Computed values

Q: What does HISS + one-dimensional multiphonon theory with HSE06 coupling give for niobium incorporated on the hafnium sublattice adjacent to silicon incorporated on the hafnium sublattice in monoclinic HfO2 (total magnetic moment 1 μB for q = 0 and 2 μB for q = -1, metastable configuration at q = -1) (remark: such values missed their lab check badly, and real capture can be far faster)?
A: The σn (direct multiphonon, 300 K, q = 0) is 7.6e-15 cm².